{"formula": "Li2O4SnSr", "sg": "I-42m", "xc": "r2SCAN+rVV10", "formation energy from the elements [eV/atom]": -2.3}
{"formula": "C3Tc2Y2", "sg": "C2/m", "xc": "isotropic Eliashberg theory in r2SCAN", "superconducting critical temperature Tc from the isotropic Eliashberg equations [K]": 1.2}
{"formula": "Sc6O", "sg": "P-31m", "case": "(2-1-11) surface", "xc": "r2SCAN meta-GGA", "γ_surf [J/m²]": 1.2}
{"formula": "Ba3SiO5", "sg": "I4/mcm", "xc": "r2SCAN0", "calculated smallest direct gap [eV]": 6.07, "density [g cm⁻³]": 5.83, "decomposition energy ΔEd (compound minus competing phases) [meV per atom]": -6}